| Compound | Theory | Specific heat c at T = 300 K [J/g·K] |
|---|---|---|
| kagome-staircase nickel orthovanadate | r2SCAN+U | 0.596 |